Calculated properties

As2CoCuO7 [#1]
functional: r2SCAN+U
remark: Some of its fitted couplings may be false, so none of these values can be relied on
average spin moment per Cu atom including induced moments: 1 μ_B
average spin moment per Co atom including induced moments: 3 μ_B

Cl6LiNbRb2 [#12]
functional: r2SCAN+rVV10
E_form: -2.01 eV atom⁻¹

CGaN5Sr4 [#14]
functional: r2SCAN meta-GGA
energy separation ΔE to the next valence band: 0.00 eV

GeSb3Te6 [#11]
functional: r2SCAN+rVV10
atomic volume: 32.8 Å3/atom

CdSbSe2Cl [C2/m]
functional: r2SCAN+rVV10
electron DOS effective mass: 0.37 m0
effective density of states in the conduction band at 300 K: 5.7e+18 cm^-3
gap to the next-higher conduction band: 0.57 eV
m_h*: 0.85 m0
hole DOS effective mass: 2.1 m0
VB effective density of states at 300 K: 7.5e+19 cm^-3

Ag5Zn6Ga [Immm]
functional: r2SCAN meta-GGA
real part of the dielectric function at 633 nm: -20
imaginary dielectric function ε_2(633 nm): 20

Sr2NiReO6 [I4/m]
functional: r2SCAN+U
real part of the dielectric function at 633 nm: 5.4
imaginary dielectric function ε_2(633 nm): 0.03

CuNi2Sr [#160]
functional: r2SCAN meta-GGA
d ln μ/d ln V of the magnetic moment μ: 2.13
bulk modulus (K): 72.0 GPa